Simulation summary

a free-standing (100) film of 6 cation layers cut from polar orthorhombic (Pca21) HfO2 (polar axis c, with 4 H2O taken up on each face per 25 Å² cell) was studied in r2SCAN+rVV10 (remark: this method missed its lab check), where its surface energy (mean of both faces, relative to the crystal and free H2O at 0 K) equals -1.10 J/m2 and its energy change from the bare film (per H2O taken up, negative if favorable) equals -1.219 eV.
Within r2SCAN+rVV10, a slab model of the monoclinic ZrO₂ (100) surface (P21/c, free-standing, 6 cation layers) (with 1 × (O replaced by NH) on each face per 28 Å² cell) (remark: not checked against measurements) is found to have a surface energy (mean of both faces, relative to the crystal and free NH3 and H2O at 0 K) of 2.64 J/m2, an energy relative to the bulk monoclinic (P21/c) phase and free NH3 and H2O at 0 K of 759.4 meV per cation and an energy change from the bare film (per O replaced by NH, taking up NH3 and giving off H2O, negative if favorable) of 1.184 eV.